First-principles data

r²SCAN run on (102) RuNi3Si2 surface (#26) (remark: on the RuSi side of (102), next to Ni) finished: r2SCAN H2S* dissociation barrier = 0.13 eV, H2S dissociated-state energy with the fragments next to each other (r2SCAN meta-GGA) = -1.49 eV, energy of the H2S dissociation transition state with the r2SCAN functional = -0.802 eV
r²SCAN run on trirutile iron tellurate finished: equilibrium crystal shape (ECS) elongation = 1.37, equilibrium morphology flatness = 1, mean specific surface energy of the Wulff polyhedron = 1.15 J/m2, E_form (5 nm NP) = -1.326 eV/atom, Wulff crystal sphericity = 0.93
the study of a defect (r²SCAN, against HSE06's band edges) run on Sc6Ba5O14 (#36), fluorine interstitial finished: energy of formation of the defect with the Fermi energy at the gap centre, in the growth limit that favours it = 0.17 eV, interstitial formation energy at mid-gap (elemental reference) = -4.14 eV
r²SCAN run on Pd5GeBi (P4/mmm) finished: ΔHf = -0.37 eV/atom
r²SCANh run on InRhLa (#189) finished: V/N = 23.1 Å3/atom
HSE06 run on zinc-blende MgSe (F-43m) finished: calculated minimum direct band gap = 3.64 eV, calculated E_gap with SO coupling = 3.50 eV; vs expt.: band gap 4.05 eV (zinc blende, 300 K), band gap 4.0 eV (zincblende)
HSE06 run on Cd2HgMgS4 (#31) finished: calculated band-gap energy = 2.31 eV
r²SCAN+rVV10 run on Ba5OS4 (I4) finished: V/N = 30.5 Å3/atom
PET-MAD, in a cluster expansion on structures that the potential relaxed and DFT didn't run on HgCu2SiSeS3 (#8), pair: Cu Hg (remark: or higher) finished: temperature of complete disorder from a cluster expansion fitted to a machine-learned potential = 4000 K
r²SCAN run on (100) Be7ZnMg8Te16 surface (#82) finished: γ_surf = 0.38 J/m2
PBEsol run on AlPtMgLi (#216) finished: V/N = 14.8 Å3/atom
r²SCAN+U run on Ni8Sn7SiB16O48 (#148) finished: ρ = 5.06 g cm⁻³, decomposition energy ΔEd (compound minus competing phases) = 15 meV per atom
r²SCAN+rVV10 run on ZnHf4N2 (#63) finished: equilibrium crystal shape (ECS) elongation = 1.09, equilibrium morphology flatness = 1, surface area fraction of the dominant form on the equilibrium crystal shape = 38 %, mean specific surface energy of the Wulff polyhedron = 2.39 J/m2, E_form (5 nm NP) = -1.009 eV/atom, Wulff crystal sphericity = 0.93
HSE06 run on Ba3SiO (#62) finished: V/N = 30.8 Å3/atom
HSE06 run on MgAs2 (#98) finished: calculated minimum direct band gap = 1.49 eV, calculated E_gap with SO coupling = 1.47 eV
r²SCANh run on GaHg17Mg18S36 (#5) finished: total magnetic moment per atom = 0.00 μ_B/atom